{"formula": "Nb2Mo4CuPt", "sg": "Pmmm", "xc": "PET-OMat-S (machine-learned potential)", "shear modulus (Hill average) [GPa]": 58.00, "Young's modulus (Hill average) [GPa]": 159.1, "Poisson's ratio (Hill average)": 0.372, "longitudinal speed of sound in a polycrystal [km/s]": 5.131, "transverse speed of sound in a polycrystal [km/s]": 2.318, "elastic Debye temperature [K]": 309.3}
{"formula": "Fe3InAl2", "sg": "P4/mmm", "xc": "r²SCAN", "remark": "doubtful", "energy of formation [eV per atom]": -0.02}
{"formula": "Ga3Al2P3Sb2", "sg": "Imm2", "xc": "r2SCAN+D3(BJ)", "mean electron mass [electron masses]": 0.40}
{"formula": "Co2AgSn4", "sg": "R-3m", "xc": "r2SCAN-L", "energy of formation [eV per atom]": 0.03}
{"formula": "Sc2AsSe", "sg": "R-3m", "xc": "MACE-MPA-0 (machine-learned potential)", "lowest optical phonon at the zone centre (negative if imaginary) [cm⁻¹]": 136.1}
{"formula": "CaPt5Bi6", "sg": "R32", "xc": "BEEF-vdW", "density of states within about 0.4 eV of the Fermi level [states/eV per atom]": 0.491}
{"formula": "NaYSeTe", "sg": "I212121", "case": "+0.8% biaxial strain in the (001) plane", "xc": "HSE", "theoretical band gap [eV]": 2.99}
{"formula": "Sn2Si7C", "sg": "R3m", "case": "+0.75% biaxial strain in the (0001) plane", "xc": "r2SCAN+SOC", "density of states within about 0.2 eV of the Fermi level [states/eV per atom]": 0.074}
{"formula": "BeO", "sg": "P42/mnm", "case": "[100] axis strained by +4.5%, remaining dimensions unchanged", "xc": "r²SCAN", "lowest optical phonon at the zone centre (negative if imaginary) [cm⁻¹]": 204.3, "mean electronic relative permittivity": 2.886, "long-wavelength refractive index (mean over directions)": 1.699, "measured": "unstrained BeO (hexagonal, P63mc): refractive index 1.719 (293 K); unstrained BeO (wurtzite, P63mc): electronic permittivity 3"}
{"formula": "Te2SeSO8", "sg": "Cm", "xc": "GGA-PBEsol", "remark": "doubtful", "hole mass (harmonic mean over directions) [m_e]": 2.815}
{"formula": "Mg2ZnSeTe2", "sg": "I-4m2", "xc": "HSE", "theoretical smallest direct gap [eV]": 2.441, "hole mass (harmonic mean over directions) [m_e]": 0.402}
{"formula": "tetragonal FeSi2", "xc": "rVV10", "remark": "without LO-TO splitting", "top optical phonon [cm⁻¹]": 531}
{"formula": "Ga3AlAsP3", "sg": "Pm", "xc": "r2SCAN+SOC", "theoretical band gap [eV]": 1.63}
{"formula": "Ti4NbVSi4", "sg": "P4/m", "xc": "HSE", "bulk modulus [GPa]": 174}
{"formula": "Ca6TiS8", "sg": "Fm-3m", "xc": "GGA-PBEsol", "hole mass (harmonic mean over directions) [m_e]": 0.603, "shear modulus (Hill average) [GPa]": 36.47, "Young's modulus (Hill average) [GPa]": 89.96, "elastic constant C11 [GPa]": 122.6, "elastic constant C12 [GPa]": 22.96}
{"formula": "K2AuCuTe2", "sg": "P-6m2", "xc": "MACE-MPA-0 (machine-learned potential)", "volume [Å³ per atom]": 31.6}
{"formula": "Hf2PTe2", "sg": "C2/m", "xc": "DFT-LDA", "theoretical band gap [eV]": 0.00}
{"formula": "delta1-MoN", "case": "under +1.5% shear between [1-100] and [11-20]", "xc": "PET-MAD-S 1.6 (machine-learned potential)", "energy relative to the unstrained cell [meV/atom]": 0.839, "shear stress [GPa]": 1.808}
{"formula": "IrPtCu6", "sg": "P4/mmm", "xc": "GGA-PBEsol", "resistivity at 300 K [μΩ cm]": 8.2}
{"formula": "h-BN", "sg": "P63/mmc", "case": "+3.6% uniaxial strain along [1-100]", "xc": "GW (G₀W₀@HSE06)", "theoretical band gap [eV]": 6.13, "measured": "unstrained BN (hexagonal, P63/mmc): band gap 6.4 eV (approximate)"}
{"formula": "ScZr2", "sg": "I4/mmm", "xc": "GGA-PBEsol", "volume [Å³ per atom]": 22.5}
{"formula": "Zr2TiPt", "sg": "P4/mmm", "xc": "GGA-PBEsol", "density of states within about 0.2 eV of the Fermi level [states/eV per atom]": 0.951, "mean Fermi velocity [10⁵ m/s]": 3.292, "shear modulus (Hill average) [GPa]": 53.62, "Young's modulus (Hill average) [GPa]": 142.8, "elastic constant C11 [GPa]": 201.0, "elastic constant C12 [GPa]": 126.8}
{"formula": "Ba2SeH2", "sg": "I4/mmm", "xc": "r2SCAN+D3(BJ)", "remark": "without LO-TO splitting", "top optical phonon [cm⁻¹]": 872}
{"formula": "RaMgPH", "sg": "P3m1", "case": "biaxially strained by -0.5% in the (0001) plane", "xc": "HSE", "remark": "without LO-TO splitting", "top optical phonon [cm⁻¹]": 1027}
{"formula": "MgCuO2", "sg": "Cmme", "case": "uniaxial strain ε = +3% along [010]", "xc": "HSE", "density of states within about 0.2 eV of the Fermi level [states/eV per atom]": 0.178, "energy relative to the unstrained cell [meV/atom]": 6.101, "uniaxial stress, positive in tension [GPa]": 6.305}
{"formula": "Sn3TaC", "sg": "Pm-3m", "xc": "HSE", "density of states within about 0.2 eV of the Fermi level [states/eV per atom]": 0.529}
{"formula": "PdNi5", "sg": "Cmmm", "xc": "HSEsol", "remark": "doubtful: the cell isn't fully relaxed", "net moment [μB per atom]": 0.77}
{"formula": "Sc2RuPd", "sg": "P4/mmm", "xc": "GGA-PBEsol", "density of states within about 0.2 eV of the Fermi level [states/eV per atom]": 0.307, "shear modulus (Hill average) [GPa]": 62.61, "Young's modulus (Hill average) [GPa]": 163.7, "elastic constant C11 [GPa]": 245.5, "elastic constant C12 [GPa]": 92.46, "elastic constant C13 [GPa]": 92.44}
{"formula": "Bi2Sn2O7", "sg": "C2/m", "case": "under 12 GPa", "xc": "r2SCAN+D3(BJ)", "lowest optical phonon at the zone centre (negative if imaginary) [cm⁻¹]": 71.86, "mean electronic relative permittivity": 5.416, "long-wavelength refractive index (mean over directions)": 2.327}
{"formula": "SrMg4Sc", "sg": "F-43m", "case": "uniaxial strain ε = +0.8% along [110]", "xc": "GGA-PBEsol", "lowest optical phonon at the zone centre (negative if imaginary) [cm⁻¹]": 108.9}
{"formula": "Lu3RhNi2", "sg": "P4/mmm", "case": "fixed Sc3RhNi2 cell", "xc": "SevenNet-l3i5 (machine-learned potential)", "remark": "without LO-TO splitting", "top optical phonon [cm⁻¹]": 164}
{"formula": "Ta2W3Nb2", "sg": "R-3m", "xc": "PBEsol+DMFT", "theoretical band gap [eV]": 0.00}